Q: What does G0W0@ωB97X-D3(BJ)//ωB97X-D3(BJ) give for gaseous Fe(CO)4(NMe3) (name: tetracarbonyl(trimethylamine)iron) (remark: not checked against measurements)?
A: The binding energy of occupied level 7 (counted from the highest, with levels of like energy grouped) is 14.2 eV, the binding energy of occupied level 8 (counted from the highest, with levels of like energy grouped) is 14.7 eV, the binding energy of occupied level 9 (counted from the highest, with levels of like energy grouped) is 15.1 eV, the binding energy of occupied level 10 (counted from the highest, with levels of like energy grouped) is 15.7 eV, the binding energy of occupied level 11 (counted from the highest, with levels of like energy grouped) is 16.1 eV and the binding energy of occupied level 12 (counted from the highest, with levels of like energy grouped) is 16.9 eV.

Task: estimate the G0W0@ωB97X-D3(BJ)//ωB97X-D3(BJ) result for gaseous HfCp2Br (name: bromobis(cyclopentadienyl)hafnium) (remark: not checked against measurements).
Answer: binding energy of occupied level 7 (counted from the highest, with levels of like energy grouped) 10.2 eV, binding energy of occupied level 8 (counted from the highest, with levels of like energy grouped) 10.6 eV, binding energy of occupied level 9 (counted from the highest, with levels of like energy grouped) 13.2 eV, binding energy of occupied level 10 (counted from the highest, with levels of like energy grouped) 13.4 eV, binding energy of occupied level 11 (counted from the highest, with levels of like energy grouped) 14.0 eV and binding energy of occupied level 12 (counted from the highest, with levels of like energy grouped) 14.1 eV

Q: What does G0W0@ωB97X-D3(BJ)//ωB97X-D3(BJ) give for gaseous HfHCl2 (name: dichlorohydridohafnium) (remark: not checked against measurements)?
A: The binding energy of occupied level 7 (counted from the highest, with levels of like energy grouped) is 24.8 eV.

Task: estimate the G0W0@ωB97X-D3(BJ)//ωB97X-D3(BJ) result for gaseous TaF3Cl (name: chlorotrifluorotantalum) (remark: not checked against measurements).
Answer: binding energy of occupied level 7 (counted from the highest, with levels of like energy grouped) 16.1 eV, binding energy of occupied level 8 (counted from the highest, with levels of like energy grouped) 16.5 eV, binding energy of occupied level 9 (counted from the highest, with levels of like energy grouped) 16.9 eV, binding energy of occupied level 10 (counted from the highest, with levels of like energy grouped) 17.5 eV, binding energy of occupied level 11 (counted from the highest, with levels of like energy grouped) 25.3 eV and binding energy of occupied level 12 (counted from the highest, with levels of like energy grouped) 36.4 eV

Q: What does G0W0@ωB97X-D3(BJ)//ωB97X-D3(BJ) give for gaseous WClBr3 (name: tribromochlorotungsten) (remark: not checked against measurements)?
A: The binding energy of occupied level 7 (counted from the highest, with levels of like energy grouped) is 12.6 eV, the binding energy of occupied level 8 (counted from the highest, with levels of like energy grouped) is 12.9 eV, the binding energy of occupied level 9 (counted from the highest, with levels of like energy grouped) is 13.3 eV, the binding energy of occupied level 10 (counted from the highest, with levels of like energy grouped) is 13.3 eV, the binding energy of occupied level 11 (counted from the highest, with levels of like energy grouped) is 14.2 eV and the binding energy of occupied level 12 (counted from the highest, with levels of like energy grouped) is 24.3 eV.

Q: What does G0W0@ωB97X-D3(BJ)//ωB97X-D3(BJ) give for gaseous TaCl4(NEt2) (name: tetrachloro(diethylamido)tantalum) (remark: not checked against measurements)?
A: The binding energy of occupied level 7 (counted from the highest, with levels of like energy grouped) is 13.3 eV, the binding energy of occupied level 8 (counted from the highest, with levels of like energy grouped) is 13.4 eV, the binding energy of occupied level 9 (counted from the highest, with levels of like energy grouped) is 13.6 eV, the binding energy of occupied level 10 (counted from the highest, with levels of like energy grouped) is 13.8 eV, the binding energy of occupied level 11 (counted from the highest, with levels of like energy grouped) is 14.0 eV and the binding energy of occupied level 12 (counted from the highest, with levels of like energy grouped) is 14.2 eV.

Q: What does G0W0@ωB97X-D3(BJ)//ωB97X-D3(BJ) give for gaseous RhCp(C2H4) (name: (cyclopentadienyl)(ethylene)rhodium) (remark: not checked against measurements)?
A: The binding energy of occupied level 7 (counted from the highest, with levels of like energy grouped) is 10.6 eV, the binding energy of occupied level 8 (counted from the highest, with levels of like energy grouped) is 12.3 eV, the binding energy of occupied level 9 (counted from the highest, with levels of like energy grouped) is 13.3 eV, the binding energy of occupied level 10 (counted from the highest, with levels of like energy grouped) is 13.6 eV, the binding energy of occupied level 11 (counted from the highest, with levels of like energy grouped) is 14.2 eV and the binding energy of occupied level 12 (counted from the highest, with levels of like energy grouped) is 15.3 eV.

Task: estimate the G0W0@ωB97X-D3(BJ)//ωB97X-D3(BJ) result for gaseous TaCl3Br (name: bromotrichlorotantalum) (remark: not checked against measurements).
Answer: binding energy of occupied level 7 (counted from the highest, with levels of like energy grouped) 13.1 eV, binding energy of occupied level 8 (counted from the highest, with levels of like energy grouped) 13.4 eV, binding energy of occupied level 9 (counted from the highest, with levels of like energy grouped) 13.7 eV, binding energy of occupied level 10 (counted from the highest, with levels of like energy grouped) 13.9 eV, binding energy of occupied level 11 (counted from the highest, with levels of like energy grouped) 14.5 eV and binding energy of occupied level 12 (counted from the highest, with levels of like energy grouped) 24.1 eV